Simulation summary

crystal, system, theory, Bader charge of the reacting Ti atom at the transition state [e], Bader charge of the reacting N atom at the transition state [e]
clean gold (111) surface, "reaction Ti(NMe2)4 → Ti(NMe2)3* + NMe2* (dissociative adsorption), 1.16 nm² cell", r²SCAN+rVV10, 2.00, -0.98